Simulation summary

compound  case  theory  remark  site-averaged aa component of the P Born effective charge tensor [e]  average Z*<sub>bb</sub>(P) [e]  average dynamical effective charge of phosphorus in the c direction [e]  site-averaged aa component of the O Born effective charge tensor [e]  average Z*<sub>bb</sub>(O) [e]  average dynamical effective charge of oxygen in the c direction [e]
anatase-type TiO<sub>2</sub> with Ti-site co-doping by 1 La and 1 P per 8 formula units  lowest in energy of the arrangements tried, cell shape and volume relaxed, space group P1, parent anatase cell axes with a ≤ b  PBEsol on r2SCAN+rVV10 geometries  not checked against measurements; the anatase cell is probably only metastable; the anatase cell is partly reconstructed  3.95  3.20  4.38  -2.79  -2.35  -2.35